Computed values

hydroxylated α-Al<sub>2</sub>O<sub>3</sub>(0001) termination with 15.3 μ-OH/nm², B atom (in BCl2; bonded to 2 Cl, and to O of the surface) of the adsorbed product of the step O-H* + BCl3 → O-BCl2* + HCl, coverage 0.73 per nm²
functional: PBEsol ΔSCF on r²SCAN+rVV10 geometries
remark: its lab check passed, but had no case like this; the product may have lower forms; less sure, as electrons probably drifted into a level that the hole pulls down
B 1s core ionization energy (relative to the vacuum level of the surface with no adsorbate, calibrated using one experimental peak): 197.51 eV

Ru(0001) surface with a 1/4 ML p(2×2) oxygen adlayer in hcp hollow sites, B atom (in BH2; bonded to 2 H, and to O and 3 Ru of the surface) of reacted BH3 (split into BH2 (on O and Ru) and H (on Ru)), coverage 0.99 per nm²
functional: RPBE ΔSCF on r²SCAN+rVV10 geometries
remark: its lab check passed, but had no case like this; other products may be lower
B 1s binding energy (referenced to the Fermi level, calibrated to one measured line): 189.94 eV

amorphous SiO<sub>2</sub> surface at a coverage of 4.1 Si-CH<sub>3</sub> groups per nm², B atom (in BCl2; bonded to 2 Cl, and to C of the surface) of reacted BCl3 (split into CH3BCl2 (with CH3 from the slab, with no bond to the surface) and Cl (on Si)), coverage 0.69 per nm²
functional: r²SCAN ΔSCF on r²SCAN+rVV10 geometries
remark: its lab check passed, but had no case like this; one small patch, and a learned potential made the glass; other products may be lower
B 1s core ionization energy (relative to the vacuum level of the surface with no adsorbate, calibrated using one experimental peak): 197.68 eV

OH-terminated 4H-SiC(0001) (one OH per surface Si atom), B atom (bonded to 3 F, and to O of the surface) of intact adsorbed BF3, coverage 1.02 per nm²
functional: HSE06 ΔSCF on r²SCAN+rVV10 geometries
remark: its lab check passed, but had no case like this; an idealized termination
B 1s core ionization energy (relative to the vacuum level of the surface with no adsorbate, calibrated using one experimental peak): 199.32 eV

pristine rhodium (111) substrate, B atom (bonded to 3 H, and to 3 Rh of the surface) of intact adsorbed BH3, coverage 1.01 per nm²
functional: RPBE ΔSCF on r²SCAN+rVV10 geometries
remark: its lab check passed, but had no case like this
B 1s binding energy (referenced to the Fermi level, calibrated to one measured line): 189.19 eV

pristine monoclinic ZrO<sub>2</sub>(-111), B atom (in B2H6; bonded to 3 H, and to O of the surface) of reacted B2H6 (rearranged), coverage 0.75 per nm²
functional: HSE06 ΔSCF on r²SCAN+rVV10 geometries
remark: its lab check passed, but had no case like this; other products may be lower
B 1s core ionization energy (relative to the vacuum level of the surface with no adsorbate, calibrated using one experimental peak): 195.39 eV

clean C54-TiSi<sub>2</sub>(001), B atom (in B2H6; bonded to 4 H, and to Ti of the surface) of reacted B2H6 (rearranged), coverage 0.64 per nm²
functional: PBEsol ΔSCF on r²SCAN+rVV10 geometries
remark: its lab check passed, but had no case like this; the thin slab distorts; the surface is metastable, as it has a lower form; other products may be lower
B 1s binding energy (referenced to the Fermi level, calibrated to one measured line): 189.23 eV

pristine NiSi(010) in the Pnma setting with b as the smallest lattice parameter, B atom (in BCl2; bonded to 2 Cl, and to 2 Si of the surface) of reacted BCl3 (split into BCl2 (on Ni and Si) and Cl (on Si)), coverage 0.89 per nm²
functional: r²SCAN ΔSCF on r²SCAN+rVV10 geometries
remark: its lab check passed, but had no case like this; the thin slab distorts; the surface is metastable, as it has a lower form; other products may be lower
B 1s binding energy (referenced to the Fermi level, calibrated to one measured line): 189.44 eV

pristine RuAl (110) facet, B atom (in B2H4; bonded to 3 H and B, and to Ru of the surface) of reacted B2H6 (split into B2H4 (on Ru) and 2 × H (on Ru)), coverage 1.00 per nm²
functional: r²SCAN ΔSCF on r²SCAN+rVV10 geometries
remark: its lab check passed, but had no case like this; other products may be lower
B 1s binding energy (referenced to the Fermi level, calibrated to one measured line): 188.17 eV

bare a-InGaZnO<sub>4</sub>, B atom (bonded to 3 F, and to O of the surface) of intact adsorbed BF3, coverage 0.86 per nm²
functional: HSE06 ΔSCF on r²SCAN+rVV10 geometries
remark: its lab check passed, but had no case like this; one small patch, and a learned potential made the glass
B 1s core ionization energy (relative to the vacuum level of the surface with no adsorbate, calibrated using one experimental peak): 199.81 eV

pristine copper (111) substrate, B atom (bonded to 3 Cl, and to 3 Cu of the surface) of intact adsorbed BCl3, coverage 1.14 per nm²
functional: r²SCAN ΔSCF on r²SCAN+rVV10 geometries
remark: its lab check passed, but had no case like this
B 1s binding energy (referenced to the Fermi level, calibrated to one measured line): 191.44 eV